Computed values

bixbyite In2O3 [Ia-3], Mg on In's site / the study of a defect (r2SCAN, against HSE06's band edges, with one trapped carrier's self-interaction removed) / energy of formation of the defect with the Fermi energy at the gap centre, in the growth limit that favours it: 1.62 eV
Tb4InSe3 [I4/mmm] / r2SCAN+rVV10 / E_f: -1.7 eV per atom
Fe4Co [I4/mmm] / r2SCAN / energy cost of the most favourable interchange of two atoms of different species: 0.09 eV
BaHf(PO4)2 [C2/m] / HSE06 / theoretical lowest direct bandgap: 6.91 eV